{"formula": "Cu4Zn3Al2 (10-10) surface", "sg": "P-3m1, trigonal", "case": "7.2 Å thick layer", "xc": "r2SCAN", "remark": "doubtful: the cells may differ in a second way, such as a distortion that only some of them made, so their differences needn't come from the stated change", "electronic density of states near the Fermi level (within about 0.2 eV) [states/eV per atom]": 0.269}
{"formula": "TbPdIn", "sg": "P-62m, hexagonal", "xc": "PBEsol", "electronic density of states near the Fermi level (within about 0.2 eV) [states/eV per atom]": 2.718, "spin polarization ratio near the Fermi energy [%]": -74.28, "maximum local spin moment [μB]": 5.865}
{"formula": "ScZrZn2 (110) surface", "sg": "P4/mmm, tetragonal", "case": "6.9 Å thick layer", "xc": "r2SCAN+SOC", "electronic density of states near the Fermi level (within about 0.2 eV) [states/eV per atom]": 1.047}
{"formula": "MgScPt", "case": "(001) film, about 8 Å thick (on the ordered crystal's own axes)", "xc": "MVS", "electronic density of states near the Fermi level (within about 0.2 eV) [states/eV per atom]": 0.558}
{"formula": "CeRh2Ge2 (100) surface", "sg": "I4/mmm, tetragonal", "case": "8.2 Å thick layer", "xc": "EV93", "electronic density of states near the Fermi level (within about 0.2 eV) [states/eV per atom]": 1.681, "spin polarization ratio near the Fermi energy [%]": 59.78, "maximum local spin moment [μB]": 0.825}
{"formula": "LaCoPdP2", "sg": "P4/nmm, tetragonal", "xc": "HSE06", "electronic density of states near the Fermi level (within about 0.2 eV) [states/eV per atom]": 0.271}
{"formula": "Au2Cu (001) surface", "sg": "I4/mmm, tetragonal", "case": "11.0 Å thick layer", "xc": "r2SCAN+SOC", "electronic density of states near the Fermi level (within about 0.2 eV) [states/eV per atom]": 0.265}
{"formula": "ThPtAl (10-10) surface", "sg": "P-62m, hexagonal", "case": "6.2 Å thick layer", "xc": "PBEsol", "electronic density of states near the Fermi level (within about 0.2 eV) [states/eV per atom]": 0.994}
{"formula": "MgIn3Sn2", "case": "(010) film, about 14 Å thick (on the ordered crystal's own axes), with Ga for the outermost Sn", "xc": "LDA", "remark": "doubtful", "electronic density of states near the Fermi level (within about 0.2 eV) [states/eV per atom]": 0.483}
{"formula": "CrMnIrSi (110) surface", "sg": "F-43m, cubic", "case": "4.1 Å thick layer", "xc": "HSEsol", "electronic density of states near the Fermi level (within about 0.2 eV) [states/eV per atom]": 0.300, "spin polarization ratio near the Fermi energy [%]": -2.07, "maximum local spin moment [μB]": 4.410}
{"formula": "La3Co2Ge4", "sg": "C2/m", "case": "(010) surface, 8.3 Å film", "xc": "HSE06", "electronic density of states near the Fermi level (within about 0.2 eV) [states/eV per atom]": 0.456}
{"formula": "Sc4HfPd5 (110) surface", "sg": "P4/mmm, tetragonal", "case": "9.2 Å thick layer", "xc": "HSE06", "remark": "doubtful", "electronic density of states near the Fermi level (within about 0.2 eV) [states/eV per atom]": 0.543}
{"formula": "PdSn (10-10) surface", "sg": "P63/mmc, hexagonal", "case": "3.5 Å thick layer", "xc": "N12", "electronic density of states near the Fermi level (within about 0.2 eV) [states/eV per atom]": 0.586}
{"formula": "GaAl5", "sg": "P-3m1", "case": "(10-10) surface, 9.9 Å film", "xc": "PBEsol", "electronic density of states near the Fermi level (within about 0.2 eV) [states/eV per atom]": 0.444}
{"formula": "TaMo2N3 (10-10) surface", "sg": "P-31m, trigonal", "case": "4.3 Å thick layer", "xc": "PBEsol", "electronic density of states near the Fermi level (within about 0.2 eV) [states/eV per atom]": 0.579}
{"formula": "Hf6Sb2As", "case": "(10-10) thin film, ≈13-Å-thick layer with the outermost Hf substituted by Ti, indices in the ordered crystal's lattice basis", "xc": "HSE06", "electronic density of states near the Fermi level (within about 0.2 eV) [states/eV per atom]": 0.431, "spin polarization ratio near the Fermi energy [%]": -13.75, "maximum local spin moment [μB]": 0.926}